Calculated properties

We ran rev-vdW-DF2 on solid In(C9H15N2)(Me)2 (C9H15N2 has SMILES CC(C)(C)NCc1ccc[n-]1) (molecular crystal, space group P21/c, 4 formula units per primitive cell, hypothetical packing copied from the Al analogue) (remark: the real compound may be bridged, and far less volatile) and found that its average In-N bond distance is 2.265 Å, its average In-C bond distance is 2.174 Å, its shortest intermolecular C···H distance is 2.32 Å, its shortest intermolecular H···H distance is 2.26 Å, its shortest intermolecular N···H distance is 2.74 Å and its shortest intermolecular In···C distance is 3.93 Å.